Calculated properties

crystal	space group	case	method	remark	isotropic ²⁷Al hyperfine coupling a [MHz]	axial ²⁷Al hyperfine coupling b (A∥ = a + 2b) [MHz]
wurtzite AlN	P63mc	Si on Al's site next to a vacancy of N, charge +1, spin 1/2, about Cs symmetry, nucleus: Al with 3 N at 1.87 to 1.89 Å, 3.2 Å from the atom with the most spin	HSE06	the isotropic part lacks core polarization	62.2	7.52